DFT results

1. the transition state of the gas-phase abstraction Mo(PhMe)2 + OH → Mo(cyclo[C(CH2)CHCHCHCHCH])(PhMe) + H2O, doublet path: ωB97X-D3(BJ) magnitude of the imaginary frequency 621 cm-1, total Hirshfeld charge on the first reactant's atoms 0.39 e, net spin population on the first reactant's atoms 1.00